DFT results

non-crystalline InGaZnO₄ formed by cooling at 3 kelvin per picosecond, O atom (neighbours Zn at 1.86 Å (which has 4 O), In at 2.06 Å (6 O), In at 2.09 Å (6 O)), non-defective cell, melt-quench realization 1; r2SCAN ΔSCF (remark: not checked against measurements; a learned potential made the glass); O 1s core-level shift (CLS) from the mean O binding energy in the pristine film: -0.57 eV